When TiMnSi (space group P-62m) is calculated with r2SCAN meta-GGA, the log moment slope with log volume is 1.45 and the hydrostatic bulk modulus is 124 GPa. When Sr2AuIn3 (space group Fmmm) is calculated with r2SCAN meta-GGA, the nearest neighbours (Au–In) is 2.79 Å and the nearest neighbours (Sr–In) is 3.45 Å. We ran r2SCAN meta-GGA on BaGaH4I (space group C2/m) and found that its formation energy is -0.6 eV/atom. When NaCrSnF6 (space group P-31c) is calculated with r2SCAN+U shifted to the HSE06 gap, the refractive index at long wavelengths is 1.64, the electronic permittivity is 2.70, the refractive index at 589 nm is 1.67, the birefringence at long wavelengths is 0.003, the birefringence at 589 nm is 0.006 and the Abbe number is 28. We ran r2SCAN meta-GGA on Sc8PtAg2 (space group C2/m) and found that its log moment slope with log volume is 0.05 and its hydrostatic bulk modulus is 76.5 GPa. When Cr5Rh6Ir (space group Immm) is calculated with r2SCAN meta-GGA, the mean Bader basin volume (Cr) is 10.2 Å³, the mean Bader basin volume (Rh) is 15.9 Å³ and the mean Bader basin volume (Ir) is 16.4 Å³. We ran r2SCAN+rVV10 on NaBa3NbS6 (space group R-3c) and found that its field gradient Vzz (Na) is -0.79 ×10²¹ V/m², its field gradient's asymmetry (Na) is 0.00, its quadrupole coupling size (Na) is 1.99 MHz, its highest NQR line (Na) is 0.994 MHz, its field gradient Vzz (Ba) is -7.06 ×10²¹ V/m² and its field gradient's asymmetry (Ba) is 0.56. We ran r2SCAN+rVV10 on HgGeSb2 (space group I-42d) and found that its shear modulus is 23.5 GPa, its Young's modulus is 61.1 GPa, its Poisson ratio is 0.30, its density is 6.92 g/cm³, its hydrostatic bulk modulus is 50.4 GPa and its universal anisotropy index is 0.70. We ran r2SCAN meta-GGA on LaPt5Ga2 (space group Immm) and found that its shear modulus is 58.7 GPa, its Young's modulus is 158 GPa, its Poisson ratio is 0.34, its density is 14.7 g/cm³, its hydrostatic bulk modulus is 165 GPa and its universal anisotropy index is 0.39. We ran r2SCAN meta-GGA on CaNi2In3 (space group Cmcm) and found that its volume is 20 Å³/atom. We ran r2SCAN meta-GGA on Sr2Pt (space group Pnnm) and found that its colour CIELAB (L*) is 76, its colour CIELAB (a*) is 2, its colour CIELAB (b*) is 18 and its colour CIELAB (C*) is 18. When Cs3GdSb2O6 (space group P-3m1) is calculated with r2SCAN shifted to the HSE06 gap, the onset of direct absorption at 1 per μm is 3.87 eV, the computed onset above band gap is 0.07 eV, the onset of direct absorption at 10 per μm is 4.34 eV, the direct absorption at 589 nm is 0.00 per μm and the efficiency of an ideal solar cell 0.5 μm thick by direct absorption is 0.1 %. We ran r2SCAN meta-GGA on CsAlAs2O7 (space group P-1) and found that its formation energy is -2.0 eV/atom. When Ta2Nb6Mo (space group P-1) is calculated with r2SCAN meta-GGA, the colour CIELAB (L*) is 79, the colour CIELAB (a*) is 1, the colour CIELAB (b*) is 0.00 and the colour CIELAB (C*) is 1. We ran r2SCAN+rVV10 on Pb3HgBr6 (space group P2_1/m) and found that its computed least direct gap is 2.61 eV and its computed band gap with spin-orbit coupling is 2.07 eV. We ran r2SCAN+U on FrTi3F9 (space group C2/m) and found that its magnetisation is 0.23 T and its spin polarisation at Fermi level is 100 %. When Bi2NiTeO8 (space group Cmmm) is calculated with HSE06 hybrid DFT, the computed band gap is 0.0 eV. We ran r2SCAN meta-GGA on Ba2Zn4InGe3 (space group P-4m2) and found that its mean interband ε2 from 800 to 2500 nm is 20. We ran r2SCAN+U+rVV10 on KNiRuCl6 (space group P312) and found that its mean Bader charge (K) is 0.88 e, its mean Bader charge (Ni) is 1.17 e, its mean Bader charge (Ru) is 1.23 e and its mean Bader charge (Cl) is -0.55 e. When BaAu5Ge2 (space group Immm) is calculated with r2SCAN meta-GGA, the computed band gap is 0.0 eV. We ran r2SCAN meta-GGA on Hf2NbPt (space group P4/mmm) and found that its plasma frequency is 5.63 eV, its rms Fermi velocity is 5.49 ×10⁵ m/s, its resistivity times mean free path is 8.86 ×10⁻¹⁶ Ω m², its lowest plasma frequency is 4.29 eV, its highest plasma frequency is 6.19 eV and its resistivity times mean free path along best axis is 7.38 ×10⁻¹⁶ Ω m². When CuAu2ZnGa (space group P21/m) is calculated with r2SCAN meta-GGA, the width of hyperbolic range is 0.00 eV and the mean interband ε2 from 800 to 2500 nm is 57. When C18H15AgN4O4 (space group P-1) is calculated with r2SCAN+rVV10 shifted to the HSE06 gap, the refractive index at long wavelengths is 1.79, the electronic permittivity is 3.21, the refractive index at 589 nm is 1.83, the birefringence at long wavelengths is 0.325, the birefringence at 589 nm is 0.364 and the Abbe number is 24. When InHf2(PO4)3 (space group R-3c) is calculated with r2SCAN + SOC, the valence spin splitting is 0.00 meV, the valence spin splitting coefficient α is 0.00 eV Å, the conduction spin splitting is 0.00 meV and the conduction spin splitting coefficient α is 0.00 eV Å.